Calculated properties

* clean ruthenium (0001) surface, reaction Ru(C6H6)(chd) → C12H13Ru* + H* (by C-H scission; Ru(C6H6)(chd) = (benzene)(1,3-cyclohexadiene)ruthenium) at a full inhibitor layer of butanethiol (bound by BuSH → C4H9S* + ½ H2; 5.7 per nm²), less one molecule per cell,, surface cell area 1.57 nm²: rev-vdW-DF2//r2SCAN+rVV10 (remark: not checked against measurements) reaction energy from the separated reactants to the adsorbed products 0.41 eV
* CH₃C(C)CH* fragmentation step giving CH₃CC* + CH* on an Mo(110) slab: optB88-vdW//rev-vdW-DF2 (remark: not checked against measurements) energy of reaction with all species adsorbed separately -0.84 eV